Calculated properties

| formula | space group | case | method | remark | defect formation energy [eV] |
|---|---|---|---|---|---|
| pyrite PtP2 | - | neutral platinum monovacancy, platinum-rich, 24 atoms/cell | revTPSS | doubtful: it includes the strain energy of another functional's geometry | 5.79 |
| SnSi4C5 | P3m1, #156 | neutral silicon monovacancy (site 3 of 4), 30-atom supercell, referenced to the pure elements | PET-OMat-S+D3(BJ) (machine-learned potential) | - | 7.24 |
| φ-AgIn2 | I4/mcm | neutral In interstitial, 24-atom cell, Ag-rich | DFT (PBE) | - | 1.28 |
| intermetallic TiCu6Al | Pmm2, #25 | neutral antisite copper on the aluminum sublattice, 32-atom supercell, referenced to the pure elements | r2SCAN meta-GGA | doubtful: it includes the strain energy of another functional's geometry | 0.98 |
| Hf4S2Se3Te3 | P3m1, #156 | neutral selenium monovacancy (site 2 of 3), 36-atom supercell, referenced to the pure elements | MACE-MPA-0 (machine-learned potential) | doubtful: it includes the strain energy of another functional's geometry | 3.20 |
| YCu3Te3 (yttrium copper telluride) | R-3, #148 | neutral yttrium monovacancy, 28-atom supercell, referenced to the pure elements | DFT (PBE) | doubtful: it includes the strain energy of another functional's geometry | 2.97 |
| SnPbSe2 | P4/mmm | neutral Pb-on-Se antisite (next to 4 Pb and 2 Sn), 32-atom cell, from the pure elements | DFT (PBEsol) | - | 2.42 |
| Cu6Hg3As4S12 | R3 | neutral As vacancy (site 2 of 2), 25-atom cell, from the pure elements | DFT-LDA | doubtful: it includes the strain energy of another functional's geometry | 1.82 |
| In3GaN3As | P3m1, #156 | neutral gallium monovacancy, 32-atom supercell, referenced to the pure elements | PET-OMat-S (machine-learned potential) | - | 3.02 |
| BaSnO3 | Cmmm | neutral Ba vacancy, under -1.2% of biaxial strain in the (110) plane, 30-atom cell, from the pure elements | PBE+D3 | doubtful: it includes the strain energy of another functional's geometry | 9.08 |
| YZrCl2 | - | neutral Zr vacancy in a sheet, 36-atom cell, from the pure elements | DFT (PBE) | - | 2.49 |
| Hf2ZrCN2 | P3m1 | neutral Hf vacancy (next to 3 C and 3 N), 24-atom cell, from the pure elements | DFT (PBEsol) | - | 5.28 |